Simulation summary

1. tetragonal (P42/nmc) Hf0.5Zr0.5O2 with Y on 6.25% of the cation sites and F on 3.12% of the anion sites, stress-free, one quasi-random Hf15Zr15Y2O62F2 cell: HSE06 on r2SCAN+rVV10 geometries (remark: not checked against measurements) calculated band gap (counting any defect levels) 5.93 eV
2. CuAl2 [I4/mcm], free-standing 1.84 nm thick (110) film, 17 atomic layers, both faces Al-terminated and cut 1.35 Å above the next Al layer, with 4.9 H atoms/nm² adsorbed in an ordered layer on the top face, 300 K, current along [001], by projection on atomic spheres: r2SCAN meta-GGA layer-resolved ballistic conductance fraction (layer 12 from the top, Al plane) 3.0 %, layer-resolved ballistic conductance fraction (layer 13 from the top, Al plane) 5.7 %, layer-resolved ballistic conductance fraction (layer 14 from the top, Al plane) 2.5 %, layer-resolved ballistic conductance fraction (layer 15 from the top, Cu plane) 14.2 %, layer-resolved ballistic conductance fraction (layer 16 from the top, Al plane) 2.5 %, layer-resolved ballistic conductance fraction (layer 17 from the top, Al plane) 5.7 %
3. amorphous Al$_2$O$_3$ (7.2 F nm⁻²), ligand transfer F* + SnCl4 → Cl* + SnFCl3, which hands Cl to a top Al atom (originally bonded to 2 O and 2 F), A = 1.11 nm² per surface cell: ωB97M-V//r2SCAN+rVV10 (remark: not checked against measurements; one patch of a glass that a learned potential made; the surface is metastable, as it has a lower form) initial-state adsorption energy E$_{ads}$ (negative values indicate binding) -0.78 eV, reaction energy ΔE = E(separated products) − E(separated reactants) 0.56 eV, energy of the adsorbed products relative to the separated reactants, before desorption -0.59 eV, E$_{des}$ of the gaseous product 1.16 eV
4. HfO$_2$:Ce (Pca2₁, Ce on 9.38% of cation sites), 0 GPa, Hf$_{29}$Ce$_3$O$_{64}$ quasirandom supercell, single configuration, single domain, 1-axis on the long axis, 3-axis on the polarization vector as defined from cubic fluorite: r2SCAN+rVV10 (remark: not checked against measurements) C$_{44}$ 93 GPa, C$_{55}$ 90 GPa, C$_{66}$ 129 GPa
5. amorphous InGaZnO$_4$ (a-InGaZnO$_4$), In atom (bonded to 6 O at 2.10 to 2.43 Å) (the higher in coupling of 2 such), quenched sample no. 6, free of defects: HSE06 on r2SCAN geometries (remark: such values missed their lab check, which had only other elements; a learned potential made the glass) ¹¹⁵In quadrupolar coupling constant C_Q 182 MHz
6. the reaction Al(N(CH3)2)F2* → Al(N(CH3)2)F* + F* on Al-terminated Al3Ta(110): harmonic transition-state theory on r2SCAN+rVV10//rev-vdW-DF2 (remark: the same calculation in rev-vdW-DF2 missed its lab check on barriers) decadic logarithm of the forward rate coefficient in s⁻¹ at 200 °C 4.2, decadic logarithm of the forward rate coefficient in s⁻¹ at 300 °C 6.0, decadic logarithm of the forward rate coefficient in s⁻¹ at 400 °C 7.2, log10 of the reverse rate coefficient in s⁻¹ per surface site at 300 °C, for unit coverages of the reacting species 13.1, log10 of the reactive sticking coefficient at 300 °C 0.0
7. amorphous oxide with a metal composition of In:Ga:Zn = 2:1:3, Zn atom (bonded to 5 O; 2.26 Å from the defect) at interstitial H (charge +1; as a hydroxyl; nearest metals Zn at 2.3 Å, Zn at 2.4 Å, Ga at 2.5 Å, In at 2.9 Å and In at 2.9 Å): r2SCAN meta-GGA (remark: not checked against measurements; a learned potential made the glass; without the cell's charged background, about 0.2 eV higher per unit of positive charge; with the core hole its sign may differ) initial-state Zn 1s core-level binding energy shift relative to the Zn average in the defect-free film 0.03 eV, initial-state Zn 1s core-level binding energy shift relative to the same atom in the defect-free structure -0.06 eV
8. H-covered GaN(000-1), reaction In(CH3)3(g) + H* → In(CH3)2* + CH4(g) (exchange with a surface group; the molecule's C atom bonds to the surface group's H atom, and the rest of the molecule stays on the surface) at a surface N atom, H on three top atoms in four, 1.05 nm² cell: r2SCAN+rVV10 Bader net atomic charge on the reacting N atom, transition state -1.60 e, Bader net atomic charge on the reacting H atom, transition state 0.35 e, Bader net atomic charge on the reacting In atom, transition state 1.36 e, Bader net atomic charge on the reacting C atom, transition state -0.37 e
9. gas-phase reaction Al(CH3CH(CH3)O)(CH3)2 → Al(CH3)3 + CH3CHO: r2SCAN-D4//PBE0-D3(BJ) (remark: the same calculation in ωB97M-V missed its lab check on main-group barriers; the saddle lies below the separated products) one-step enthalpy of activation, 298 K 140.6 kJ/mol
10. the reaction HF* → F* + H* on N-terminated ε-TaN(10-11): harmonic transition-state theory on r2SCAN+rVV10//rev-vdW-DF2 (remark: the same calculation in rev-vdW-DF2 missed its lab check on barriers; no saddle, as the path falls straight to the products; a reactant or product has no intact minimum) log10 of the reverse rate coefficient in s⁻¹ per surface site at 300 °C, for unit coverages of the reacting species -10.4
11. gaseous MnOCl, name: chlorooxomanganese: ωB97M-V//ωB97X-D3(BJ) (remark: spin-contaminated) O(2p) character of the hole left by vertical ionisation 79 %, Mn(3d) character of the hole left by vertical ionisation 13 %, Cl(3p) character of the hole left by vertical ionisation 6 %, RMS radius of the orbital vacated by vertical ionization 1.4 angstrom
12. CO on Si-terminated tetragonal WSi$_2$(112): r2SCAN+rVV10//rev-vdW-DF2 (remark: the same calculation in rev-vdW-DF2 missed its lab check) energy of adsorption (negative = exothermic) -0.83 eV, formation energy (gas-phase references: CH$_4$, H$_2$O, H$_2$) 2.24 eV
13. ZnO, Sn$_{Zn}$-V$_{Zn}$ pair, charge +1, spin 1/2, about C1 symmetry, nucleus: Zn with 4 O at 1.93 to 2.01 Å, 2.01 Å from the atom with the most spin: r2SCAN on HSE06 geometries ⁶⁷Zn electric quadrupole coupling e²qQ/h 11.1 MHz, Voronoi spin population of the atom 0.014 electrons
14. gas-phase dissociation Si(CH2Ph)F3⁺ → Si(CH2Ph)F2 + F⁺: ωB97M-V//ωB97X-D3(BJ) (remark: not checked against measurements) D(0 K) 15.70 eV
15. Hf$_{0.5}$Zr$_{0.5}$O$_2$ (polar orthorhombic, Pca2_1) co-doped with Y on 12.5% and Ge on 6.25% of cation sites, with charge-compensating vacancies on 3.12% of the O sublattice, 0 GPa, Hf$_{13}$Zr$_{13}$Y$_4$Ge$_2$O$_{62}$ quasirandom supercell, single configuration, single domain, 1-axis on the long axis, 3-axis on the polarization vector as defined from cubic fluorite: DFT-LDA (remark: not checked against measurements) piezoelectric stress coefficient e$_{31}$ -0.01 C m⁻², piezoelectric stress coefficient e$_{32}$ -1.00 C m⁻², piezoelectric stress coefficient e$_{15}$ 0.09 C m⁻², piezoelectric stress coefficient e$_{24}$ 0.79 C m⁻²
16. polar tetragonal (P4mm) PbZr$_{0.5}$Ti$_{0.5}$O$_3$(001) slab between the (001) faces of two short-circuited silver electrodes, 17 cation planes thick, ending in (Zr,Ti)O2, ordered alloy, fcc Ag strained to fit the film, abrupt single-domain model, at the interface that the polarization points away from: r2SCAN+rVV10 (remark: not checked against measurements) 2D density of O(film)···Ag(electrode) close contacts 12.6 per nm², smallest interatomic separation between film-side O and electrode-side Ag 2.23 angstrom, avg. contact length, film O to electrode Ag 2.23 angstrom, 2D density of Zr(film)···Ag(electrode) close contacts 12.6 per nm², smallest interatomic separation between film-side Zr and electrode-side Ag 3.23 angstrom, avg. contact length, film Zr to electrode Ag 3.23 angstrom